Calculated properties

Formula	Case	Functional	Remark	Result
reaction Rh(CO)(NH3)(g) + e⁻ → Rh(NH3)⁻(g) + CO⁺(g) + e⁻	-	r²SCAN-D4//ωB97X-D3(BJ)	not checked against measurements	thermochemical reaction threshold ΔE(0 K) 16.48 eV
bare WC(0001), ending in W	reaction SiMe3(NMe2) → SiC4H12N* + CH3* (SiMe3(NMe2) = (dimethylamino)trimethylsilane), lateral cell area: 0.88 nm²	optB88-vdW//r²SCAN+rVV10	r2SCAN+rVV10 missed its lab check on barriers	ΔE‡ relative to the separated reactants -0.44 eV
OH-terminated amorphous Ta2O5 (4.7 OH nm⁻²)	reaction O-H* + Mo(NtBu)2(NMe2)2 → O-Mo(NtBu)2(NMe2)* + HNMe2 (Mo(NtBu)2(NMe2)2 = bis(tert-butylimido)bis(dimethylamido)molybdenum), at a gas pressure of 10 Pa, in a 1.27 nm² simulation cell	transition-state theory on rev-vdW-DF2//r²SCAN+rVV10	not checked against measurements; a lower, reacted state exists; an upper limit; one patch of a glass that a learned potential made; the slab has a lower form	Ea,des of the gaseous product at 250 °C (Arrhenius) 0.74 eV; 250 °C desorption rate constant of the gaseous product, as log10(k/s⁻¹) 11.3
gaseous RuCl	name: ruthenium monochloride	ωB97M-V without VV10//ωB97X-D3(BJ)	-	total dipole moment 5.27 D
RhO(acac)(ads) → RhO(ads) + acac(ads) on Rh(211)	acac: acetylacetonate	optB88-vdW//rev-vdW-DF2	the same calculation in rev-vdW-DF2 missed its lab check	Ea from the adsorbed reactant 0.31 eV
EtOH adsorbed on Ir(111), with a quarter layer of O in fcc hollows (2×2)	molecularly adsorbed at 0.98 per nm²	r²SCAN+rVV10	-	Bader net charge on the adsorbed molecule or its fragments 0.13 e; ΔWF on adsorption -0.96 eV
bare Ru(0001)	reaction Ta(NMe2)5 → C10H29N5Ta* + H* (by C-H scission; Ta(NMe2)5 = pentakis(dimethylamido)tantalum) at a full inhibitor layer of (dimethylamino)trimethylsilane (bound by SiMe3(NMe2) → SiC5H14N* + ½ H2; 1.9 per nm²), less one molecule per cell,, 1.57 nm² cell	r²SCAN+rVV10	-	interatomic distance between the reacting carbon and hydrogen atoms at the transition state 1.69 Å; interatomic distance between the reacting hydrogen and ruthenium atoms at the transition state 1.93 Å; interatomic distance between the reacting carbon and ruthenium atoms at the transition state 3.08 Å
anatase titanium(IV) oxide	N replacing O paired with a H interstitial defect (N_{O}–H_{i}), charge +1, spin 1/2, about Cs symmetry, nucleus: N with 1 H at 1.03 Å and 3 Ti at 2.07 to 2.47 Å, part of the defect and with the most spin	r²SCAN on HSE06 geometries	this charge is never the stable one	CQ(¹⁴N) 4.86 MHz; spin-up minus spin-down electron count in the atom's Voronoi cell 0.753 electrons